Simulation summary

cubic cobalt cadmium hydride (CoCdH3) (#221)
functional: DFT (r2SCAN)
volume per atom: 7.9 A^3/atom

trigonal O2SeY2 (#164)
functional: r²SCANh
volume per atom: 17.2 A^3/atom

monoclinic BGdO3 (#11)
functional: r²SCAN+rVV10
crystal density: 6.30 g/cc
energy relative to competing phases: 54 meV per atom
atomization energy per atom: 7.14 eV atom⁻¹

cubic TaFe2Ir intermetallic (#216)
functional: DFT (r2SCAN)
enthalpy of formation: -0.26 eV atom⁻¹

orthorhombic AlCuSeTe (#62)
functional: DFT (PBE)
volume per atom: 28.2 A^3/atom

cubic gadolinium cadmium carbide (Gd3CdC) (#221)
functional: DFT (r2SCAN)
volume per atom: 24.7 A^3/atom

cubic VCrNiGa intermetallic (#216)
functional: DFT (r2SCAN)
shear modulus of elasticity: 73 GPa
Young's modulus: 188 GPa

hexagonal cesium vanadium fluoride (CsVF3) (#194)
functional: r²SCAN+rVV10
crystal density: 4.59 g/cc
energy relative to competing phases: 26 meV per atom
atomization energy per atom: 4.76 eV atom⁻¹

orthorhombic lanthanum europium palladium arsenide (LaEu2Pd4As4) (#47)
functional: DFT (r2SCAN)
remark: the magnetic order is undecided
largest atom-resolved magnetic moment: 6.77 Bohr magnetons
spontaneous magnetization: 0.70 T
absolute spin polarisation at the Fermi level: 56 %
E(lowest non-FM order) − E(FM): 3 meV per magnetic atom

monoclinic lithium calcium vanadium oxide (LiCaVO4) (#9)
functional: hybrid DFT (HSE06)
calculated E_gap: 5.43 eV

rhombohedral Ta5ReRu4 intermetallic (#166)
functional: DFT (PBE)
net magnetization: 0.00 μ_B/atom

TlMnIO6 (P312)
functional: DFT (r2SCAN)
shear modulus of elasticity: 29 GPa
Young's modulus: 75 GPa